First-principles data

## ordered PbS0.5Te0.5 (R-3m, no. 166), Bi-on-Te substitution, on 1 of 7 sublattice sites
HSE06 results
remark: doubtful
net spin magnetisation per cell: 1 μ_B
highest spin moment of any atom: 0.100 μ_B

## ordered Si0.75Ge0.25O2 (R-3, no. 148), Sb-on-Si substitution, on 1 of 6 sublattice sites
PBEsol results
remark: doubtful: the moment doesn't fit the electron count, so bands are partly filled on this k-mesh
net spin magnetisation per cell: 0.782 μ_B
highest spin moment of any atom: 0.246 μ_B